DFT results

BeZn3SeTe3 (space group Amm2) | r²SCAN | volume per atom 25.6 Å³/atom
Ca2NiPtO6 (space group P-3m1) | GGA-PBEsol | hole conductivity effective mass (directional harmonic mean) 2.395 m0
ordered PbS0.25Se0.75 (space group Cmmm) | r²SCAN | bulk modulus 53 GPa
Sn5S3SeTe (space group R3m) | SevenNet-l3i5 (machine-learned potential) | E_form -0.38 eV/atom
BaCa4Te3Se2 (space group Cm) | r²SCAN+D4 | computed smallest valence-to-conduction band gap at the same k-point 2.393 eV
WVSi4C6 (space group P3m1) | SevenNet-0 (machine-learned potential) | E_form -0.05 eV/atom
D03 Mn3Ga, +2% isotropic strain within the (111) plane | DFT-LDA | volume per atom 11.4 Å³/atom
LiAgScAlS4 (space group I-4), fixed LiAgAlGaS4 cell | r²SCAN | elastic stiffness constant C33 66.63 GPa | elastic stiffness constant C44 17.73 GPa | Poisson's ratio (Voigt–Reuss–Hill average) 0.409 | longitudinal wave speed c_L in a polycrystal 5.096 km s⁻¹ | speed of sound (shear waves, polycrystal) 1.998 km s⁻¹ | Θ_D (elastic) 245.7 K
NpAsS (space group P4/nmm), +0.5% isotropic strain within the (001) plane | HSE | computed electronic band gap 0.00 eV
WNi2Si2 (space group I4/mmm), on the lattice of NbNi2Si2 | HSE | computed electronic band gap 0.00 eV
HgInTeI (space group P3m1), +1.6% isotropic strain within the (0001) plane | HSE06+D3 | computed electronic band gap 1.12 eV
HfZr2S6 (space group P-3m1) | r²SCAN | computed electronic band gap 0.22 eV
Rh5CoAl6 (space group Cmmm) | HSE | computed electronic band gap 0.00 eV
MgC2 (space group P42/mnm), -0.8% biaxial strain in the (001) plane | r²SCAN | optical absorption threshold at 10 per micron 5.004 eV | reflectance (589 nm) 13.47 % | 589 nm refractive index 2.160 | k (589 nm) 0.000 | 193 nm refractive index 2.963 | k (193 nm) 1.851
CsCu2P (space group I4_1/amd) | r²SCAN | mass per unit volume 4.027 g/cc | ⟨d_NN⟩ 2.544 Å | unit cell dimension a 7.513 Å | unit-cell parameter c 8.504 Å | average of the 2 shortest interatomic distances from the Cu site 2.158 Å
CuCN (cuprous cyanide) (space group P6mm), fixed AuCN cell | DD-RSH-CAM | median energy of optical excitations 9.681 eV
C8H9ClN2O3 (space group P-1) | r²SCAN+D3(BJ) | computed electronic band gap 3.49 eV
Mn2CoAl2B2 (space group Cmmm) | PBEsol+DMFT | computed electronic band gap 0.00 eV
CoS2O7 (space group P-1) | PET-OMat-S (machine-learned potential) (remark: without LO-TO splitting) | top zone-centre optical mode 1268 cm^-1
Cu2ZnSnS2Se2 (space group P1), P1 order with 50% unlike pairs | r²SCAN0 (remark: doubtful: it includes the strain energy of another functional's geometry) | configurational energy (C2 ordering taken as zero) 8.851 meV per atom
CdAu5P (space group P4/mmm) | GGA-PBEsol | lowest zone-center optical phonon frequency (negative if imaginary) 49.05 cm^-1
Nb5Te2 (space group I4/mmm), +2% isotropic strain within the (001) plane | r²SCAN+D3(BJ) | relative change in the (001) interplanar spacing -1.291 %
ZnIn3AsSe4 (space group P1), P1 ordering, 39% unlike pairs | PET-OMAD-S (machine-learned potential) | E − E(P1 order, 50% unlike pairs) 9.422 meV per atom
BaLuCuAlO5 (space group P4mm) | DFT-LDA | E_form -2.86 eV/atom
Mo3Rh (space group Pm-3n), +1.5% isotropic strain within the (110) plane | MACE-MPA-0 (machine-learned potential) | strain energy 6.710 meV per atom | average in-plane stress (σ_xx + σ_yy)/2 (tensile > 0) 4.578 GPa
ScMnSi (space group Pnma), fixed ScMnGe cell | MVS | DOS within ~0.4 eV of E_F 0.662 states/eV per atom | largest single-site spin moment (m_max) 3.432 μB
Ti2CoCu (space group P4/mmm), fixed Ti2CoAu cell | r²SCAN+rVV10 (remark: doubtful) | DOS within ~0.2 eV of E_F 0.825 states/eV per atom | avg. Fermi velocity v_F 2.857 10⁵ m/s | near-E_F spin polarization 11.23 % | largest single-site spin moment (m_max) 1.537 μB
TaMoW6 (space group Cmmm) | r²SCAN | mass per unit volume 17.82 g/cc | ⟨d_NN⟩ 2.749 Å | unit cell dimension a 6.361 Å | cell parameter along the b axis 8.983 Å | unit-cell parameter c 4.501 Å | average of the 8 shortest interatomic distances from the Mo site 2.749 Å
Rb2MnH4 (space group I4/mmm), fixed Rb2MgH4 cell | HSE | largest single-site spin moment (m_max) 3.997 μB
CrNi2Te4 (space group C2/m) | MACE-MPA-0 (machine-learned potential) | bulk modulus 57 GPa
LuCu6O8 (space group Fm-3m) | optB86b-vdW | DOS within ~0.4 eV of E_F 0.450 states/eV per atom
Ba2BiTaO6 (space group C2/m), under uniaxial strain of -4.5% in the [010] direction, other dimensions fixed | r²SCAN (remark: doubtful) | hole conductivity effective mass (directional harmonic mean) 0.409 m0